Computed values

DFT-r2SCAN predicts that a substitutional Cl impurity (site 1 of 2) in hexagonal graphite (C) (1 in 48) (remark: doubtful: it includes the strain energy of another functional's geometry) has a substitution energy of 10.24 eV.
DFT-HSE06 gives a neutral N vacancy defect (next to 3 Nb and 3 Ti) in C2 N2 Nb3 Ti1 in #160 (32-atom cell) a density of states within about 0.4 eV of the Fermi level of 0.266 states/eV per atom.
LDA+SOC predicts that the (110) surface of P2 Sc1 Zr1 in #123 (10.5 Å film) has a work function of 4.01 eV.
r2SCAN+D3(BJ) gives La1 O3 Ti1 in #167 a density of states within about 0.4 eV of the Fermi level of 0.471 states/eV per atom.
PET-OMat-S (machine-learned potential) gives the neutral Pb self-interstitial in Ba1 O6 Os1 Pb1 in #149 (27-atom cell, from the pure elements) a formation energy of -0.13 eV.
DFT-r2SCAN gives a neutral C vacancy defect (next to 3 Mo and 3 Ta) in C4 Mo1 Ta2 W1 in #156 (32-atom cell, from the pure elements) a formation energy of 1.49 eV.
DFT-r2SCAN gives a Bi dopant on a Si site (14-fold site) in Nb1 Si6 Ti2 in #21 (1 in 24) a lattice constant a of 4.789 Å, a lattice constant b of 8.263 Å, a lattice constant c of 6.620 Å, a mean distance from the doped site to its 14 nearest neighbours of 2.934 Å and a change in volume per atom of 2.625 %.
DFT-r2SCAN predicts that NaAuI3 in C2/m (remark: doubtful) has a hole mass (harmonic mean over directions) of 0.412 m_e.